compound  symmetry  case  method  result  experiment
wurtzite BeO  -  (0001) biaxial strain, ε = -0.5%  DFT (PBEsol)  C$_{33}$ 486.4 GPa; C$_{44}$ 136.3 GPa; E$_{strained}$ − E$_{unstrained}$ 0.721 meV/atom; average in-plane stress (tensile positive) -2.707 GPa; Poisson's ratio (Voigt–Reuss–Hill average) 0.219; isotropic aggregate V$_P$ 11.93 km/s  unstrained BeO (P63mc): Poisson's ratio = 0.26 (ceramic); unstrained BeO (bromellite, P63mc): C44 = 153 GPa, longitudinal speed of sound = 12.05 km/s (polycrystal, 298 K, ultrasonic interferometry); unstrained BeO (wurtzite, P63mc): C33 = 491.6 GPa (298 K, ultrasonic)
AlB2-type HfB2  P6/mmm  -  DFT (PBEsol)  C$_{33}$ 478.6 GPa; C$_{44}$ 278.6 GPa; Poisson's ratio (Voigt–Reuss–Hill average) 0.136; isotropic aggregate V$_P$ 7.305 km/s; v$_t$ (polycrystal) 4.744 km/s; θ$_D$ from the mean sound velocity 725.5 K  Poisson's ratio = 0.118, Debye temperature = 550 K
ordered Mg$_{0.5}$Hg$_{0.5}$Se$_{0.5}$Te$_{0.5}$  R3m, rhombohedral  -  DFT (PBEsol)  C$_{33}$ 60.96 GPa; C$_{44}$ 11.19 GPa; Poisson's ratio (Voigt–Reuss–Hill average) 0.354; isotropic aggregate V$_P$ 3.201 km/s; v$_t$ (polycrystal) 1.522 km/s; θ$_D$ from the mean sound velocity 163.2 K  -
BeZnS$_2$  P3m1, trigonal  (0001) biaxial strain, ε = -1.5%  DFT (PBEsol)  C$_{33}$ 203.5 GPa; C$_{44}$ 37.90 GPa; E$_{strained}$ − E$_{unstrained}$ 4.659 meV/atom; average in-plane stress (tensile positive) -2.779 GPa; Poisson's ratio (Voigt–Reuss–Hill average) 0.289; isotropic aggregate V$_P$ 6.606 km/s  -
CaMg$_2$N$_2$  P-3m1, trigonal  -  DFT (PBEsol)  C$_{33}$ 173.2 GPa; C$_{44}$ 92.68 GPa; Poisson's ratio (Voigt–Reuss–Hill average) 0.209; isotropic aggregate V$_P$ 8.394 km/s; v$_t$ (polycrystal) 5.091 km/s; θ$_D$ from the mean sound velocity 712.2 K  -
AgNiAl$_3$  P3m1, trigonal  -  DFT (PBEsol)  C$_{33}$ 243.8 GPa; C$_{44}$ 71.48 GPa; unscreened plasma energy averaged over polarisation directions 5.491 eV; ab-plane unscreened plasma frequency 5.782 eV; c-axis Drude plasma frequency 4.856 eV; (ρλ)_avg over directions 15.48 10⁻¹⁶ Ω m²  -
Nb2MoCN2  P3m1  -  DFT (PBEsol)  C$_{33}$ 805.2 GPa; C$_{44}$ 236.2 GPa; unscreened plasma energy averaged over polarisation directions 2.370 eV; ab-plane unscreened plasma frequency 2.675 eV; c-axis Drude plasma frequency 1.594 eV; (ρλ)_avg over directions 28.23 10⁻¹⁶ Ω m²  -
ZnSiN$_2$  R3m, rhombohedral  (0001) biaxial strain, ε = -4.5%  DFT (PBEsol)  C$_{33}$ 468.9 GPa; C$_{44}$ 72.13 GPa; E$_{strained}$ − E$_{unstrained}$ 59.91 meV/atom; average in-plane stress (tensile positive) -21.06 GPa; Poisson's ratio (Voigt–Reuss–Hill average) 0.318; isotropic aggregate V$_P$ 8.452 km/s  -
anti-CdI2-type Ta$_2$C  -  P = 3 GPa  DFT (PBEsol)  C$_{33}$ 546.0 GPa; C$_{44}$ 143.0 GPa; Poisson's ratio (Voigt–Reuss–Hill average) 0.271; isotropic aggregate V$_P$ 5.654 km/s; v$_t$ (polycrystal) 3.168 km/s; θ$_D$ from the mean sound velocity 441.0 K  -
TaNb$_2$C$_3$  P-3m1, trigonal  -  DFT (PBEsol)  C$_{33}$ 568.8 GPa; C$_{44}$ 263.1 GPa; unscreened plasma energy averaged over polarisation directions 7.174 eV; ab-plane unscreened plasma frequency 7.191 eV; c-axis Drude plasma frequency 7.142 eV; (ρλ)_avg over directions 7.826 10⁻¹⁶ Ω m²  -
ordered ZnS$_{0.5}$Te$_{0.5}$  P3m1, trigonal  (0001) biaxial strain, ε = +2%  DFT (PBEsol)  C$_{33}$ 110.5 GPa; C$_{44}$ 22.36 GPa; E$_{strained}$ − E$_{unstrained}$ 5.699 meV/atom; average in-plane stress (tensile positive) 2.245 GPa; Poisson's ratio (Voigt–Reuss–Hill average) 0.292; isotropic aggregate V$_P$ 4.183 km/s  -
Sc$_2$AlN$_3$  P3m1, trigonal  -  DFT (PBEsol)  C$_{33}$ 303.4 GPa; C$_{44}$ 33.29 GPa; Poisson's ratio (Voigt–Reuss–Hill average) 0.352; isotropic aggregate V$_P$ 8.202 km/s; v$_t$ (polycrystal) 3.914 km/s; θ$_D$ from the mean sound velocity 558.2 K  -
TiSiC$_2$  P-4m2, tetragonal  -  DFT-LDA  C$_{33}$ 317.1 GPa; C$_{44}$ 65.40 GPa; Poisson's ratio (Voigt–Reuss–Hill average) 0.335; isotropic aggregate V$_P$ 9.049 km/s; v$_t$ (polycrystal) 4.507 km/s; θ$_D$ from the mean sound velocity 669.2 K  -
hexagonal Li$_3$Sb  P6$_3$/mmc, hexagonal  -  DFT (PBEsol)  C$_{33}$ 76.50 GPa; C$_{44}$ 16.31 GPa; highest zone-center phonon frequency of the computed cell 424.6 cm-1; Poisson's ratio (Voigt–Reuss–Hill average) 0.172; isotropic aggregate V$_P$ 4.537 km/s; v$_t$ (polycrystal) 2.856 km/s  -
GaBPSb  P3m1, trigonal  -4.5% strain applied along the [0001] axis  DFT (PBEsol)  C$_{33}$ 283.9 GPa; C$_{44}$ 45.01 GPa; E$_{strained}$ − E$_{unstrained}$ 30.80 meV/atom; Poisson's ratio (Voigt–Reuss–Hill average) 0.248; isotropic aggregate V$_P$ 6.042 km/s; v$_t$ (polycrystal) 3.495 km/s  -
CaNi2As2  I4/mmm  -  DFT (PBEsol)  C$_{33}$ 156.0 GPa; C$_{44}$ 46.76 GPa; Poisson's ratio (Voigt–Reuss–Hill average) 0.304; isotropic aggregate V$_P$ 4.996 km/s; v$_t$ (polycrystal) 2.653 km/s; θ$_D$ from the mean sound velocity 350.0 K  -
ordered Sc$_{0.5}$Al$_{0.5}$N  P3m1, trigonal  -  DFT (PBE)  C$_{33}$ 186.8 GPa; C$_{44}$ 69.53 GPa; Poisson's ratio (Voigt–Reuss–Hill average) 0.319; isotropic aggregate V$_P$ 8.569 km/s; v$_t$ (polycrystal) 4.420 km/s; θ$_D$ from the mean sound velocity 633.6 K  -
InGaN2  P-4m2  -  DFT (PBEsol)  C$_{33}$ 220.0 GPa; C$_{44}$ 105.0 GPa; Poisson's ratio (Voigt–Reuss–Hill average) 0.298; empirical Vickers hardness estimate 11.16 GPa; isotropic aggregate V$_P$ 6.228 km/s; v$_t$ (polycrystal) 3.340 km/s  -
Au$_2$CuIn  P-6m2, hexagonal  -  DFT (PBEsol)  C$_{33}$ 155.7 GPa; C$_{44}$ 26.03 GPa; unscreened plasma energy averaged over polarisation directions 6.622 eV; ab-plane unscreened plasma frequency 6.423 eV; c-axis Drude plasma frequency 7.003 eV; (ρλ)_avg over directions 12.76 10⁻¹⁶ Ω m²  -
CdMgS2  R3m  -  DFT (PBEsol)  C$_{33}$ 92.83 GPa; C$_{44}$ 15.20 GPa; Poisson's ratio (Voigt–Reuss–Hill average) 0.365; isotropic aggregate V$_P$ 4.843 km/s; v$_t$ (polycrystal) 2.235 km/s; θ$_D$ from the mean sound velocity 261.1 K  -
RuNiSi4  P4/mmm  -  r2SCAN meta-GGA  C$_{33}$ 233.6 GPa; C$_{44}$ 81.71 GPa; unscreened plasma energy averaged over polarisation directions 5.250 eV; ab-plane unscreened plasma frequency 5.546 eV; c-axis Drude plasma frequency 4.602 eV; (ρλ)_avg over directions 12.87 10⁻¹⁶ Ω m²  -
ordered Ga$_{0.5}$Al$_{0.5}$N  P4/mmm, tetragonal  (001) biaxial strain, ε = +2.4%  DFT (PBEsol)  C$_{33}$ 444.6 GPa; C$_{44}$ 253.0 GPa; E$_{strained}$ − E$_{unstrained}$ 12.18 meV/atom; average in-plane stress (tensile positive) 8.764 GPa; Poisson's ratio (Voigt–Reuss–Hill average) 0.195; isotropic aggregate V$_P$ 8.817 km/s  -
OsO$_2$  P4$_2$/mnm, tetragonal  -  DFT (PBEsol)  C$_{33}$ 692.7 GPa; C$_{44}$ 103.3 GPa; Poisson's ratio (Voigt–Reuss–Hill average) 0.363  -
OsAl2  I4/mmm  -  DFT (PBEsol)  C$_{33}$ 354.9 GPa; C$_{44}$ 195.5 GPa; Poisson's ratio (Voigt–Reuss–Hill average) 0.200; isotropic aggregate V$_P$ 6.390 km/s; v$_t$ (polycrystal) 3.914 km/s; θ$_D$ from the mean sound velocity 536.8 K  -
tetragonal MgH$_2$  -  -  DFT (PBEsol)  C$_{33}$ 132.0 GPa; C$_{44}$ 36.48 GPa; Poisson's ratio (Voigt–Reuss–Hill average) 0.239; isotropic aggregate V$_P$ 8.091 km/s; v$_t$ (polycrystal) 4.737 km/s; θ$_D$ from the mean sound velocity 725.2 K  -
chalcopyrite AgGaS$_2$  I-42d, tetragonal  -  DFT (PBEsol)  C$_{33}$ 85.49 GPa; C$_{44}$ 26.94 GPa; Poisson's ratio (Voigt–Reuss–Hill average) 0.363; isotropic aggregate V$_P$ 4.606 km/s; v$_t$ (polycrystal) 2.137 km/s; θ$_D$ from the mean sound velocity 260.0 K  C33 = 75.8 GPa (tetragonal, single crystal, 298 K), C44 = 24.1 GPa (chalcopyrite, Brillouin scattering), Poisson's ratio = 0.37, Debye temperature = 255 K (single crystal)
AlBN2  P3m1  -  DFT (PBEsol)  C$_{33}$ 641.7 GPa; C$_{44}$ 118.6 GPa; Poisson's ratio (Voigt–Reuss–Hill average) 0.264; empirical Vickers hardness estimate 21.36 GPa; isotropic aggregate V$_P$ 11.52 km/s; v$_t$ (polycrystal) 6.523 km/s  -
GaAl$_2$N$_3$  P-3m1, trigonal  -  DFT (PBEsol)  C$_{33}$ 616.6 GPa; C$_{44}$ 163.5 GPa; Poisson's ratio (Voigt–Reuss–Hill average) 0.196; isotropic aggregate V$_P$ 9.831 km/s; v$_t$ (polycrystal) 6.044 km/s; θ$_D$ from the mean sound velocity 966.5 K  -
Nb2VCN2  I4mm  -  DFT (PBEsol)  C$_{33}$ 686.7 GPa; C$_{44}$ 106.2 GPa; unscreened plasma energy averaged over polarisation directions 6.920 eV; ab-plane unscreened plasma frequency 7.577 eV; c-axis Drude plasma frequency 5.370 eV; (ρλ)_avg over directions 5.459 10⁻¹⁶ Ω m²  -
ScAl$_2$N$_3$  P3m1, trigonal  +3% strain applied along the [0001] axis  DFT (PBEsol)  C$_{33}$ 353.3 GPa; C$_{44}$ 19.89 GPa; E$_{strained}$ − E$_{unstrained}$ 10.59 meV/atom; uniaxial stress σ (positive in tension) 9.837 GPa; Poisson's ratio (Voigt–Reuss–Hill average) 0.346  -
ordered In$_{0.5}$Al$_{0.5}$N  R3m, rhombohedral  (0001) biaxial strain, ε = +1%  DFT (PBEsol)  C$_{33}$ 328.0 GPa; C$_{44}$ 62.86 GPa; E$_{strained}$ − E$_{unstrained}$ 2.425 meV/atom; average in-plane stress (tensile positive) 3.243 GPa; Poisson's ratio (Voigt–Reuss–Hill average) 0.291; isotropic aggregate V$_P$ 6.832 km/s  -
InBPSb  R3m, rhombohedral  (0001) biaxial strain, ε = -1.5%  DFT (PBEsol)  C$_{33}$ 196.3 GPa; C$_{44}$ 36.81 GPa; E$_{strained}$ − E$_{unstrained}$ 5.563 meV/atom; average in-plane stress (tensile positive) -2.686 GPa; Poisson's ratio (Voigt–Reuss–Hill average) 0.263; isotropic aggregate V$_P$ 5.196 km/s  -